Calculated properties

According to ωB97M-V//ωB97X-D3(BJ), the reactant complex of the gas-phase ligand exchange Sb(N(CH3)2)3 + AlCl3 → Sb(N(CH3)2)2Cl + Al(N(CH3)2)Cl2 (singlet) (remark: not checked against measurements) has an enthalpy change from the free reactants at 298 K of -186.5 kJ mol⁻¹.
According to PW6B95-D3(BJ)//ωB97X-D3(BJ), the reactant complex of the gas-phase ligand exchange CuI + Al(N(CH3)2)3 → Cu(N(CH3)2) + Al(N(CH3)2)2I (singlet) (remark: not checked against measurements) has an enthalpy change from the free reactants at 298 K of -149.4 kJ mol⁻¹.
According to PW6B95-D3(BJ)//ωB97X-D3(BJ), the reactant complex of the gas-phase abstraction Cu(Me-amd) + NH2 → Cu(CH3NC(CH2)NCH3) + NH3 (doublet; Me-amd: N,N'-dimethylacetamidinate) (remark: not checked against measurements) has an enthalpy change from the free reactants at 298 K of -235.2 kJ mol⁻¹.
According to ωB97M-V//ωB97X-D3(BJ), the reactant complex of the gas-phase ligand exchange BHCl2 + BH3 → BH2Cl + BH2Cl (singlet) (remark: not checked against measurements) has an enthalpy change from the free reactants at 298 K of -95.0 kJ mol⁻¹.
At the PBE0-D3(BJ)//ωB97X-D3(BJ) level, the reactant complex of the gas-phase abstraction Ni(tmeda)Cl2 + NH2 → Ni(CH3N(CH2)CH2CH2N(CH3)CH3)Cl2 + NH3 (doublet; tmeda: tetramethylethylenediamine) (remark: not checked against measurements; spin-contaminated) shows an enthalpy change from the free reactants at 298 K of -75.3 kJ mol⁻¹.